AlCuRhNi (Pmm2); DFT-PBEsol (remark: without LO-TO splitting); maximum zone-center phonon frequency (no LO-TO splitting): 315 1/cm
SnBeAs2 (R3m); MACE-MPA-0+D3(BJ) (machine-learned potential) (remark: without LO-TO splitting); maximum zone-center phonon frequency (no LO-TO splitting): 425 1/cm
ordered W0.5Mo0.5N (P3m1); PET-MAD-S 1.6 (machine-learned potential) (remark: without LO-TO splitting); maximum zone-center phonon frequency (no LO-TO splitting): 728 1/cm
MnLaAs (P4/nmm); DFT-PBEsol (remark: without LO-TO splitting); maximum zone-center phonon frequency (no LO-TO splitting): 278 1/cm
ordered In0.4Ga0.4Al0.2As (R3m); PET-OMAD-S (machine-learned potential) (remark: without LO-TO splitting); maximum zone-center phonon frequency (no LO-TO splitting): 354 1/cm
PbAl2CaSi (P3m1); DFT-PBE (remark: without LO-TO splitting); maximum zone-center phonon frequency (no LO-TO splitting): 322 1/cm
CoRuTaTi (P4mm); DFT-PBE (remark: without LO-TO splitting); maximum zone-center phonon frequency (no LO-TO splitting): 289 1/cm
Al4Ag3 (R3m); EAM (force field) (remark: doubtful: it relaxed to a cell whose proportions differ from the given one's by over 8%; without LO-TO splitting); maximum zone-center phonon frequency (no LO-TO splitting): 289 1/cm